When monoclinic ordered ScSn0.5Ge0.5SbTe4 (Pm) is calculated with PET-OMat-S (machine-learned potential) (remark: doubtful: it includes the strain energy of another functional's geometry), the mixing energy relative to ScSnSbTe4 and ScGeSbTe4 in the R3m structure is 1.428 meV atom⁻¹.